Computed values

* InAlS3 (space group P63/mmc): PBEsol electron effective mass 0.15 m_e
* TaSbO$_5$ (space group Pm): PBE electron effective mass 0.46 m_e
* Te$_2$Ta$_2$O$_9$ (space group Fdd2), on the lattice of Te2V2O9: r2SCAN electron effective mass 0.74 m_e
* Cs$_2$Tl$_2$Br$_3$Cl$_3$ (space group Fmm2), +0.8% uniaxial strain along [010]: r2SCAN electron effective mass 0.28 m_e
* KCoO$_2$ (space group Cmme), +1% biaxial strain in the (110) plane: PBEsol (remark: doubtful) electron effective mass 2.90 m_e
* Si2CN4 (space group Aea2), +2% biaxial strain in the (001) plane: GFN1-xTB (tight binding) electron effective mass 1.49 m_e
* ordered Ba<sub>0.5</sub>Sr<sub>0.5</sub>HfO<sub>3</sub> (space group P4/mmm), biaxial ε<sub>∥</sub> = -1%, (100) plane: PBEsol electron effective mass 0.45 m_e
* Sc$_6$InN$_7$ (space group R-3m): PBE (remark: doubtful: the gap is so narrow that the bands may be inverted) electron effective mass 0.32 m_e
* AuAgO$_8$Br$_2$ (space group R3m), at 1.5 GPa: PBE+D3(BJ) (remark: doubtful: the gap is so narrow that the bands may be inverted) electron effective mass 0.14 m_e
* Ba$_3$ZrTi$_2$O$_9$ (space group P4/mmm), +1.5% shear strain between [110] and [001]: r2SCAN electron effective mass 0.71 m_e
* W$_3$MoSe$_6$Te$_2$ (space group P3m1), +0.75% biaxial strain in the (0001) plane: rev-vdW-DF2 electron effective mass 0.56 m_e
* MnCl$_2$ (space group C2/m), +1.5% shear strain between [010] and [100]: rev-vdW-DF2 (remark: doubtful) electron effective mass 2.26 m_e
* Ga$_2$AlAs$_2$Sb (space group Imm2): r2SCAN electron effective mass 0.07 m_e
* GeSi$_3$O$_8$ (space group C2): PBEsol electron effective mass 0.59 m_e
* MgZn$_2$Se$_3$ (space group Pmm2): PBE electron effective mass 0.13 m_e
* In2Ga3Al3N8 (space group Pm): PBE electron effective mass 0.18 m_e
* InGaO3 (space group Cm), -3.6% uniaxial strain along [010]: r2SCAN electron effective mass 0.21 m_e
* BaSrTi$_2$O$_6$ (space group I4mm): PBE electron effective mass 0.60 m_e
* GeSi$_7$C$_8$ (space group P3m1): r2SCAN electron effective mass 0.34 m_e
* W3MoSe8 (space group Imm2), -1% biaxial strain in the (001) plane: GFN1-xTB (tight binding) (remark: doubtful) electron effective mass 0.67 m_e
* Zn$_2$InAl$_3$O$_8$ (space group Cm): PBE electron effective mass 0.28 m_e
* In3AlP4 (space group Amm2), +1% uniaxial strain along [010]: PBE electron effective mass 0.08 m_e
* trigonal Se (space group P3$_2$21), +2% uniaxial strain along [0001]: PBE+D3(BJ) (remark: doubtful: the gap is so narrow that the bands may be inverted) electron effective mass 0.06 m_e
* ScAlN$_2$ (space group Cm), -1.5% uniaxial strain along [001]: r2SCAN electron effective mass 0.90 m_e